First-principles data

crystal	symmetry	system	functional	remark	result
Hf5TaC6	-	(010) film, approx. thickness: 15 Å, orientation: {110} (parent cubic basis), substitution: Si for outermost C	PBEsol	-	density of electronic states g(E) within roughly 0.2 eV on either side of the Fermi level 0.333 states/eV per atom
Zr2NiCu	P2_1/m, monoclinic	-	HSE06	-	density of electronic states g(E) within roughly 0.2 eV on either side of the Fermi level 0.478 states/eV per atom
AgCu4Al2	I4/mmm, tetragonal	(100) surface, film thickness 6.0 Å	vdW-DF2	doubtful: the cells may differ in a second way, such as a distortion that only some of them made, so their differences needn't come from the stated change	density of electronic states g(E) within roughly 0.2 eV on either side of the Fermi level 0.304 states/eV per atom
MnCoNi2	I4/mmm	-	r2SCAN	-	density of electronic states g(E) within roughly 0.2 eV on either side of the Fermi level 0.797 states/eV per atom; ⟨vF⟩ 3.143 10⁵ m/s; spin polarisation in the vicinity of the Fermi level -47.58 %; largest local magnetic moment (spin contribution) 3.372 μ_B
TiNi2Cu	P4/mmm, tetragonal	(110) surface, film thickness 6.4 Å	r2SCAN	-	density of electronic states g(E) within roughly 0.2 eV on either side of the Fermi level 0.473 states/eV per atom
MgAg2Cu	-	(100) film, about 10 Å thick ({110} on the underlying tetragonal axes), with Cd for the outermost Ag	HSE12s+SOC	-	density of electronic states g(E) within roughly 0.2 eV on either side of the Fermi level 0.254 states/eV per atom
Pd2CuIn	I4/mmm	-	r²SCAN-L	-	density of electronic states g(E) within roughly 0.2 eV on either side of the Fermi level 0.247 states/eV per atom; ⟨vF⟩ 10.21 10⁵ m/s
HfTa2Ge2	P4/mbm, tetragonal	(100) surface, film thickness 10.4 Å	r²SCAN+SOC	-	density of electronic states g(E) within roughly 0.2 eV on either side of the Fermi level 0.627 states/eV per atom
NbSn	Cmcm, orthorhombic	(001) surface, film thickness 17.7 Å	r2SCAN	-	density of electronic states g(E) within roughly 0.2 eV on either side of the Fermi level 0.496 states/eV per atom
TiPtAu	-	(001) film, about 8 Å thick (on the ordered crystal's own axes), with Ag for the outermost Au	BEEF-vdW	-	density of electronic states g(E) within roughly 0.2 eV on either side of the Fermi level 0.934 states/eV per atom
HfNb4N5	I4/m, tetragonal	-	HSE06	-	density of electronic states g(E) within roughly 0.2 eV on either side of the Fermi level 0.252 states/eV per atom
IrRh2Zn	I-4m2	(100) surface, 3.8 Å film	r²SCAN+SOC	-	density of electronic states g(E) within roughly 0.2 eV on either side of the Fermi level 1.078 states/eV per atom
Hf3RhCu2	-	(110) film, ~9 Å thick ({110} of the parent cubic lattice)	HSE06	-	density of electronic states g(E) within roughly 0.2 eV on either side of the Fermi level 0.659 states/eV per atom
Sc4Zn3Si	R-3m	(10-10) surface, 4.0 Å film	r2SCAN	-	density of electronic states g(E) within roughly 0.2 eV on either side of the Fermi level 0.847 states/eV per atom
Hf2MoPd	Fm-3m, cubic	-	PBEsol	-	density of electronic states g(E) within roughly 0.2 eV on either side of the Fermi level 0.401 states/eV per atom; ⟨vF⟩ 4.501 10⁵ m/s; Hill shear modulus 77.14 GPa; E_Hill 202.0 GPa; elastic tensor component C11 285.1 GPa; elastic tensor component C12 122.3 GPa
Rh8Ni	I4/mmm, tetragonal	(001) surface, film thickness 7.5 Å	HISS	-	density of electronic states g(E) within roughly 0.2 eV on either side of the Fermi level 1.032 states/eV per atom